Computed values

Within LAK on r²SCAN geometries, an O atom (bonded to 1 In and 3 Zn; 2.61 Å from the defect) at interstitial H (charge +1; as a hydroxyl; nearest metals Zn at 2.4 Å, Zn at 2.4 Å, Zn at 2.5 Å, In at 2.8 Å and Ga at 2.8 Å) in amorphous oxide with a metal composition of In:Ga:Zn = 1:3:6 (remark: such values missed their lab check; a learned potential made the glass; includes a lasting rearrangement of the glass) is found to have a ¹⁷O QCC (C_Q) of 2.52 MHz. Within HSE, Na_{i}-Zn_{Si} in elemental silicon (charge 0, spin 1/2, about Cs symmetry, nucleus: Si with 4 Si at 2.35 to 2.36 Å, 6.05 Å from the atom with the most spin) (remark: probably depends on the cell's size) is found to have an integrated spin magnetization in the atom's Voronoi volume of 0.023 electrons, a local s-channel spin population (PAW-sphere projection) of 0.001 electrons, an atomic p spin population ρp (PAW sphere) of 0.010 electrons and an integrated d spin density inside the atomic PAW sphere of 0.001 electrons. AlI adsorbed on Al/Cu-terminated θ-CuAl2(101) was studied in detailed balance with unit sticking on RPBE//rev-vdW-DF2 (remark: the same calculation in rev-vdW-DF2 missed its lab check on binding energies), where its log₁₀ of the desorption rate coefficient in s⁻¹ at 200 °C equals -1.8, its log₁₀ of the desorption rate coefficient in s⁻¹ at 300 °C equals 1.3 and its log₁₀ of the desorption rate coefficient in s⁻¹ at 400 °C equals 3.4. Within GGA-PBEsol, RuSi (Pm-3m) (under a constant hydrostatic pressure of 8 GPa, in tension along [100], other stresses relaxed, stress and strain counted from the hydrostatic state) (remark: not checked against measurements; in r2SCAN an instability sets in before the peak) is found to have a theoretical tensile strength, taken at the first true-stress peak of 29.9 GPa and an engineering strain corresponding to the ideal tensile strength of 10 %. Within harmonic transition-state theory on RPBE//rev-vdW-DF2, surface decomposition of CNH2* to CNH* + H* on the Si termination of Mo5Si3(110) is found to have a lg(k_fwd/s⁻¹) at 200 °C of -4.2, a lg(k_fwd/s⁻¹) at 300 °C of -1.3, a lg(k_fwd/s⁻¹) at 400 °C of 0.8 and a base-10 logarithm of the per-site reverse rate constant in s⁻¹ at 300 °C and unit coverages of 2.3. Within r²SCAN, Be_Ti substitutional defect in amorphous Ti38B25N37 (sample mean, one value per site) (remark: not checked against measurements; a learned potential made the glass; some hops don't start from their lowest state; sites were chosen for an easy hop of the host's atom) is found to have a vacancy-mediated migration barrier into an adjacent Ti vacancy of 0.21 eV. A C atom (bonded to 3 H and C) of intact adsorbed EtOH on bare Pt(111) (coverage 0.94 per nm²) was studied in PBEsol ΔSCF on r²SCAN+rVV10 geometries, where its C 1s BE (vs. EF, one-point calibration to experiment) equals 283.99 eV. Within harmonic transition-state theory on RPBE//rev-vdW-DF2, the reaction ScCp3* → Sc(cyclo[CCHCHCHCH])Cp2* + H* on Al/Sc-terminated Al3Sc(111) precovered with 2.5 CH3CH(CH2)CH3 per nm² (supercell area of 2.03 nm²) (remark: any barrier to entering the layer is left out; may be too fast, as any rise to the separated fragments isn't counted) is found to have a log10 of the reactive uptake coefficient at 300 °C, excluding site blocking by the layer of -19.3. Si3H8(ads) → SiH3SiH2SiH2(ads) + H(ads) on CoSi2(111) (Si termination, Cl precoverage 9.0 nm⁻²) (supercell area of 1.12 nm²) was studied in harmonic transition-state theory on rev-vdW-DF2 (remark: this method missed its lab check on clean surfaces' barriers; the surface itself rearranges; the layer rearranges into a higher form than its reference, and a lower one may exist; may include a further rebuilding of the surface; a lower path may have been missed), where its lg(k_fwd/s⁻¹) at 200 °C equals -8.9, its lg(k_fwd/s⁻¹) at 300 °C equals -5.3, its lg(k_fwd/s⁻¹) at 400 °C equals -2.7, its base-10 logarithm of the per-site reverse rate constant in s⁻¹ at 300 °C and unit coverages equals 1.0 and its log10 of the reactive uptake coefficient at 300 °C, excluding site blocking by the layer equals -18.6. Within ωB97M-V/SMD//B3LYP-D4, the aqueous cleavage of the Si-Br bond of Si(SiH3)3-Br (a cluster model of silicon after a halogen's etch) by F⁻ (3 further explicit waters, etchant at 1 mol/L, associative path) (remark: this method missed its lab check; no saddle was found, so a constrained structure stands in for it) is found to have a Gibbs free energy of TS2 (Si–Br bond cleavage) relative to the separated reactants at 25 °C of -38.4 kJ/mol. V_{Al}-Hf_{Al} in sapphire (aluminium oxide) (charge 0, spin 1, about C1 symmetry, nucleus: O with 3 Al at 1.87 to 1.93 Å, 3.26 Å from the atom with the most spin) was studied in DD-PBE0 on HSE06 geometries, where its isotropic ¹⁷O hyperfine constant A_iso equals -28.2 MHz, its ¹⁷O anisotropic hfi parameter (A∥ − a)/2 equals -63.7 MHz, its ¹⁷O NQCC equals -13.8 MHz and its integrated spin magnetization in the atom's Voronoi volume equals 0.823 electrons. The point defect Ce_{Al} in aluminium nitride (charge q = 0, spin moment 1 μB, orientationally averaged) was studied in PBEsol (partly with r²SCAN force constants) + T-matrix and Boltzmann transport (remark: the same calculation in r2SCAN missed its lab check; leaves out scattering by the defect's spin or reorientation; sensitive to a small gap between the defect's levels), where its lattice thermal conductivity (LTC) with 1 × 10^17 defects/cm^3 at T = 300 K equals 309 W/(m·K), its lattice thermal conductivity at 300 K for a defect concentration of 1 × 10¹⁸ cm⁻³ equals 289 W/(m·K), its κph (T = 300 K, n_def = 1 × 10¹⁹ cm⁻³) equals 224 W/(m·K), its lattice thermal conductivity at 300 K for a defect concentration of 1 × 10²⁰ cm⁻³ equals 102 W/(m·K) and its lattice part of the thermal conductivity at 300 K with 1 × 10²¹ defects per cm³ equals 27.3 W/(m·K).